First-principles data

- ScCoAl2 [P4/mmm]: MS-B86bl average volume per atom 15 Å³/atom
- Ta<sub>5</sub>Pt [Cmmm, #65]: EAM (force field) average volume per atom 18 Å³/atom